| crystal | system | functional | remark | result |
|---|---|---|---|---|
| w-aluminum nitride | sulfur-on-nitrogen substitution adjacent to a vacancy on the aluminum sublattice, charge 0, spin 1, about Cs symmetry | DD-PBE0 on HSE06 geometries | - | net spin on all the Al atoms 0.04 electrons; net spin on all the N atoms 1.87 electrons; net spin on all the S atoms 0.09 electrons |
| alpha-aluminum oxide | chlorine-on-oxygen substitution adjacent to a zirconium-on-aluminum substitution, charge 0, spin 1, about C1 symmetry | PBEsol on HSE06 geometries | the ground state is unsure | net spin on all the Al atoms 0.14 electrons; net spin on all the Cl atoms 0.15 electrons; net spin on all the O atoms 0.53 electrons; net spin on all the Zr atoms 1.19 electrons |